DFT results

When a neutral H interstitial in Y5SbBi4 (Immm) (30-atom cell) is calculated with DFT-PBEsol, the DOS within ~0.4 eV of E_F is 0.213 states/eV per atom. When the strontium iridium oxide Sr3IrO6 (No. 12) is calculated with MS0 (remark: doubtful: it includes the strain energy of another functional's geometry), the E_form is -2.18 eV per atom. When the (11-20) surface of CKNO (No. 160) (6.2 Å thin film) is calculated with HISS, the computed band gap is 5.97 eV. We ran DFT (r2SCAN) on Ni at the Cu position (NiCu) in intermetallic LaCuZnGa2 (No. 119) (site fraction 1/5) and found that its substitution energy E_sub is -0.03 eV.